DFT results

At the r2SCAN meta-GGA level, the fluorine-on-oxygen substitutional defect in InGaZnO4 (amorphous, 3 K/ps cooling) (on the oxygen site formerly bound to zinc at 1.96 Å, gallium at 2.02 Å and indium at 2.19 and 2.26 Å) (remark: a learned potential made the glass; not checked against measurements; one site in one model; in a larger cell the conduction band may take its electrons) shows a transition level ε(+/-) measured down from the CBM of -0.72 eV.